DFT results

With WC, we obtain for a (100) surface slab of SnIrCa (~11 Å thick, indexed on the ordered crystal's axes, outermost Ca replaced by Sr) a theoretical band gap of 0.00 eV. With SevenNet-0 (machine-learned potential), we obtain for As substituting for Sb in Hf4Bi2SbP (P-3m1) (1 in 4) a substitution energy of -1.36 eV. Calculations on a Bi-on-Si substitution (Bi(Si)) (site 2 of 2) in tetragonal Ru5TiSi4 (P4/mmm, tetragonal) (1/16 substitution) with r2SCAN yield a lattice constant a of 2.976 Å, a lattice constant c of 14.79 Å, a mean distance from the doped site to its 8 nearest neighbours of 2.664 Å and a change in volume per atom of 2.737 %. Calculations on rhombohedral Al3Pd4Ti (R-3m, rhombohedral) with r2SCAN+SOC yield a density of states within about 0.4 eV of the Fermi level of 0.487 states/eV per atom. Calculations on Pt5PdCu4 (P4/mmm) with PBEsol yield a lowest optical phonon at the zone centre (negative if imaginary) of 41.59 cm⁻¹. Calculations on neutral Co on the Mg site (Co(Mg)) in cubic CoMg (Fd-3m, cubic) (supercell size: 24 atoms, chemical potential limit: Co-rich) with PBEsol yield a defect formation energy of 0.69 eV. With r2SCAN, we obtain for an I-on-Se substitution (I(Se)) in famatinite-type Cu3AsSe4 (1/16 substitution) a lattice constant a of 5.572 Å, a lattice constant c of 11.28 Å, a mean distance from the doped site to its 4 nearest neighbours of 2.745 Å and a change in volume per atom of 2.165 %. Calculations on a two-dimensional structure of monoclinic Hf5S7Se3 (Cm, monoclinic) (1 monolayer) with r2SCAN+D3(BJ) yield a hole mass (harmonic mean over directions) of 0.250 m_e. With PBEsol, we obtain for monoclinic FeAs4 (C2/m, monoclinic) a density of states within about 0.2 eV of the Fermi level of 0.086 states/eV per atom. Calculations on tetragonal Ga2AgAsTe2 (I-4m2, tetragonal) with PBEsol (remark: doubtful: it relaxed to a cell whose proportions differ from the given one's by over 8%) yield a bulk modulus of 55 GPa. Calculations on monoclinic PdCoB2 (P21/c, monoclinic) with PET-OMat-S (machine-learned potential) yield a volume of 9.2 Å³ per atom. With r2SCANh, we obtain for orthorhombic InZn2AsN4 (Pmn21, orthorhombic) a theoretical band gap of 2.06 eV. Calculations on the (100) surface of SrMgAu5 (I-4m2) (3.6 Å film) with rev-vdW-DF2 yield a work function of 5.06 eV. Calculations on an As-on-Sb substitution (As(Sb)) (site 1 of 3) in trigonal SbTe (P-3m1, trigonal) (1/24 substitution) with r2SCAN+rVV10 yield a substitution energy of 0.43 eV. With mBEEF, we obtain for the (001) facet of tetragonal Ti6CN2 (P42/mnm, tetragonal) (t_film = 18.2 Å) a density of states within about 0.2 eV of the Fermi level of 0.665 states/eV per atom. With MACE-MPA-0 (machine-learned potential), we obtain for CrFeCo4 (P-1) a shear modulus (Hill average) of 91.65 GPa, a Young's modulus (Hill average) of 236.8 GPa, a highest zone-centre vibration of the computed cell of 241.7 cm⁻¹, an energy of mixing from CrCo2 and FeCo2 in the Cmcm structure of 10.79 meV/atom, a Poisson's ratio (Hill average) of 0.292 and a longitudinal speed of sound in a polycrystal of 5.984 km/s. Calculations on monoclinic PtCo8Rh2 (C2/m, monoclinic) with r2SCAN yield a volume of 12.0 Å³ per atom. With PBEsol, we obtain for a (001) surface slab of cerous sulfide (Ce2S3) (thickness ~8 Å, Te replacing the outermost S atoms) a density of states within about 0.2 eV of the Fermi level of 2.933 states/eV per atom, a spin polarisation near the Fermi level of 90.45 % and a largest spin moment on one atom of 0.857 μB. Calculations on the (001) facet of tetragonal Ni2Mn (I41/amd, tetragonal) (t_film = 5.4 Å) with r2SCAN (remark: doubtful: it includes the strain energy of another functional's geometry) yield a surface energy of 2.12 J/m². With r2SCAN, we obtain for the (100) facet of tetragonal V3Si2 (P4/mbm, tetragonal) (t_film = 6.3 Å) a density of states within about 0.2 eV of the Fermi level of 1.041 states/eV per atom. Calculations on a two-dimensional structure of rhombohedral Cr2Ta2O11 (R-3m, rhombohedral) (1 monolayer) with rVV10 (remark: doubtful) yield a hole mass (harmonic mean over directions) of 1.546 m_e. Calculations on Te substituting for Se in perovskite CuSeO3 (Pnma) (12.5% Te) with PBEsol+DMFT yield a largest lasting moment of a d shell in the paramagnet of 0.892 μB and a largest instantaneous moment of a d shell of 0.957 μB. Calculations on the (110) facet of tetragonal NiPdCoFe (P4mm, tetragonal) (t_film = 7.2 Å) with vdW-DF-C09 (remark: doubtful: it includes the strain energy of another functional's geometry) yield a surface energy of 2.58 J/m². With SevenNet-l3i5 (machine-learned potential), we obtain for a neutral Zn vacancy in Sc4IrPt2Zn (R-3m) (32-atom cell, from the pure elements) a defect formation energy of 0.54 eV.